Simulation summary

Formula & Case & Theory & Remark & Switching-induced shift of the electron injection barrier (P away from minus toward the electrode) [eV] \\
\hline
a shorted capacitor of polar (Pca21) Hf0.5Zr0.5O2 (001) between Mo(110) electrodes & 8 cation planes thick, ordered alloy, bcc Mo strained to fit the film, abrupt single-domain model, polarization counted from cubic fluorite, with 1/2 O removed for each outermost cation at its top interface, at the top electrode & PBEsol with a finer k-mesh on r2SCAN+rVV10 geometries & the same calculation in r2SCAN+rVV10 missed its lab check; includes any change in the interface's bonding & 0.32 \\
a shorted capacitor of polar (Pca21) Hf0.5Zr0.5O2 (001) between W(110) electrodes & 8 cation planes thick, ordered alloy, bcc W strained to fit the film, abrupt single-domain model, polarization counted from cubic fluorite, with Y in place of all the outermost cations and 1/2 O removed for each outermost cation at its top interface, at the bottom electrode & RPBE on r2SCAN+rVV10 geometries & the same calculation in r2SCAN+rVV10 missed its lab check; includes any change in the interface's bonding & -0.57 \\